With DFT-PBEsol, we obtain for SrPtGa2Si (#107) (at p = 10 GPa) a density of states within about 0.2 eV of the Fermi level of 0.367 states/eV per atom.
With rMS-RPBEl, we obtain for Mg2SiO4 (#164) (biaxially strained by -0.8% in the (0001) plane) a hole mass (harmonic mean over directions) of 3.440 m_e, an energy relative to the unstrained cell of 1.147 meV/atom and a mean in-plane stress, positive in tension of -1.814 GPa.
Calculations on SnSi4O9 (#5) (at p = 1.5 GPa) with DFT-r2SCAN (remark: doubtful) yield a mean electron effective mass of 1.43 electron masses.
Calculations on CoPt7Si2 (#139) with DFT-PBEsol yield a volume of 14.9 Å³ per atom.